First-principles data

formula & symmetry & system & functional & remark & result \\
\hline
(100) TiNb$_3$C$_2$N$_2$ surface & #139 & t$_{film}$ = 4.4 Å & hybrid DFT (HSE06) & - & density of states within about 0.2 eV of the Fermi level 0.277 states/eV per atom \\
(100) intermetallic U$_2$Ni$_2$Sn surface & #127 & t$_{film}$ = 13.3 Å & BEEF-vdW & doubtful: it includes the strain energy of another functional's geometry & surface energy 1.67 J/m2 \\
ruthenium(VI) oxide & #182 & S$_{O}$, 1 out of 18 & DFT (r2SCAN) & - & lattice constant a 4.808 Å; lattice constant c 4.372 Å; mean distance from the doped site to its 2 nearest neighbours 1.960 Å; change in volume per atom 4.459 % \\
intermetallic BaRhCu$_2$ & #160 & neutral V$_{Ba}$, simulation box of 32 atoms & hybrid DFT (HSE06) & doubtful: the average over energy may be far from the value at the Fermi level itself, and can even change the other way & density of states within about 0.4 eV of the Fermi level 0.385 states/eV per atom \\
TiMnCoGe & F-43m & (110) surface, 8.1 Å film & DFT-PBEsol & - & surface energy 2.32 J/m2 \\
Li2HgSiSe4 & I-42m & - & EV93 & - & hole mass (harmonic mean over directions) 1.502 m_e \\
(11$\bar{2}$0) MgGeSb$_2$ surface & #156 & t$_{film}$ = 8.9 Å & DFT-PBEsol & - & ionization energy 4.72 eV \\
Na$_2$CdTiO$_4$ (sodium cadmium titanium oxide) & #82 & - & DFT-PBEsol & - & bulk modulus 65 GPa \\
InSbTe$_2$ & #123 & neutral V$_{Sb}$, pure-element reservoirs, 32-atom supercell & OFR2 & doubtful: it includes the strain energy of another functional's geometry & defect formation energy -0.07 eV \\
intermetallic Pt$_9$In$_2$Bi & #123 & Sb$_{Bi}$, 1 out of 4 & hybrid DFT (HSE06) & - & density of states within about 0.4 eV of the Fermi level 0.380 states/eV per atom \\
SrAg$_4$Ge$_2$ (strontium silver germanide) & #65 & - & DFT-PBEsol & - & bulk modulus 79 GPa \\
intermetallic Fe$_2$Rh$_4$Pt$_3$ & #12 & - & DFT-PBEsol & not the ground state & density of states within about 0.4 eV of the Fermi level 1.238 states/eV per atom; spin polarisation near the Fermi level 4.65 %; largest spin moment on one atom 2.943 μB \\